Computed values

| formula | space group | system | method | remark | result |
|---|---|---|---|---|---|
| amorphous Si44N62H26 (a model of SiN:H at 20 at.% H concentration) | - | one He atom, at one cell's lowest site, centred 2.69 Å from the nearest atom of the undisturbed glass, closest contact He to H 2.69 Å | rev-vdW-DF2 on r2SCAN+rVV10 geometries | not checked against measurements; the glass is a bond-switching model | gas insertion energy E_ins (w.r.t. the free gas, negative for binding) -0.06 eV |
| a-Si:H supercell of composition H12Si108 (hydrogen atomic fraction 10%) | - | one HF molecule, at one cell's lowest site, centred 2.22 Å from the nearest atom of the undisturbed glass, closest contact H to H 1.47 Å | r2SCAN+rVV10 | not checked against measurements; a learned potential made the glass; for the intact gas, which may also react with the glass | gas insertion energy E_ins (w.r.t. the free gas, negative for binding) -0.32 eV; change in zero-point energy on dissolution 0.04 eV |
| Nb2N (diniobium nitride) | #162 | substitutional ruthenium impurity at the niobium site | RPBE on r2SCAN geometries | not checked against measurements | dissolution energy of Ru with elemental bulk Ru and Nb as reference states 2.02 eV |
| normal-density SiO2 continuous random network generated by bond switching | - | one CH4 molecule, at one cell's lowest site, centred 3.25 Å from the nearest atom of the undisturbed glass, closest contact H to O 2.41 Å | PBE0-D3(BJ) on r2SCAN+rVV10 geometries | not checked against measurements; the glass is a bond-switching model | gas insertion energy E_ins (w.r.t. the free gas, negative for binding) -0.31 eV |
| RuSi (ruthenium monosilicide) | #221 | interstitial hydrogen atom, most stable site, H next to 2 Ru and 2 Si, H taken from H2 gas | r2SCAN+rVV10 on rescaled r2SCAN geometries | not checked against measurements | heat of solution without zero-point correction 1.89 eV; ZPE-corrected solution energy (ZPE from r2SCAN) 1.99 eV |
| WSi2 (tungsten disilicide) | #139 | substitutional indium impurity at the tungsten site, rich limits set by the pure elements or spontaneous vacancies, ignoring other compounds | RPBE on r2SCAN geometries | not checked against measurements; may not be converged with the cell's size | In impurity formation energy in the W-rich limit, referenced to bulk In 5.22 eV; In impurity formation energy in the Si-rich limit, referenced to bulk In 4.31 eV |
| Ni (nickel) | #225 | interstitial nitrogen atom, ferromagnetic, most stable site, N next to 6 Ni, N taken from NH3 with release of H2 | RPBE | this method missed its lab check on heats of solution | heat of solution without zero-point correction 1.94 eV; solution energy E_sol including zero-point energy 1.54 eV |
| Zn atom dissolved interstitially in amorphous Al3O3N | - | charge +2, Fermi level at mid-gap, mean over cells' lowest sites | PBEsol on r2SCAN geometries | not checked against measurements; a learned potential made the glass; the glass settled further in some cells | formation energy with μ_Zn = E(bulk Zn) 1.14 eV; solution energy with a gas-phase Zn atom as reference -0.44 eV |
| Ti5Si3 | P63/mcm | Co on Si's site | r2SCAN meta-GGA | not checked against measurements | dissolution energy of Co with elemental bulk Co and Si as reference states 2.22 eV |
| TiB2 (titanium diboride) | #191 | substitutional cobalt impurity at the titanium site | optB86b-vdW on r2SCAN geometries | not checked against measurements; may not be converged with the cell's size | dissolution energy of Co with elemental bulk Co and Ti as reference states 4.34 eV |
| RhSi (rhodium silicide) | #62 | interstitial boron atom, most stable site, B next to 4 Si and 5 Rh, B taken from α-rhombohedral B | r2SCAN meta-GGA | not checked against measurements | heat of solution without zero-point correction 1.41 eV |
| an extra Li atom in amorphous ZrSiO4 | - | charge +1, Fermi level at mid-gap, mean over cells' lowest sites | r2SCAN+rVV10 on r2SCAN geometries | not checked against measurements; a learned potential made the glass | formation energy with μ_Li = E(bulk Li) -3.07 eV; solution energy with a gas-phase Li atom as reference -4.69 eV |